First-principles data

## Fe6In2N in P4/mmm
HSE06 results
remark: doubtful: the cells may be in different spin or electronic states, so their differences needn't come from the stated change
maximum site-projected spin moment: 2.881 μ_B